DFT results

1. a-InGaZnO4 (cooling rate 270 K/ps), O atom (of a hydroxyl; neighbours In at 2.18 Å (which has 6 O), In at 2.23 Å (6 O); H at 0.992 Å; 0.99 Å from the defect) at interstitial H (charge -1; as a hydroxyl; nearest metals Zn at 2.6 Å, In at 2.6 Å, In at 2.7 Å, Ga at 3.0 Å and In at 3.4 Å): HSE06 ΔSCF on r2SCAN geometries (remark: a learned potential made the glass; metals trap two of the electrons, and in HSE06 such forms are almost never as stable as charge +1; without the cell's charged background, about 0.2 eV higher per unit of positive charge) core-electron binding energy shift ΔCEBE of O 1s from the O mean in the defect-free film 0.23 eV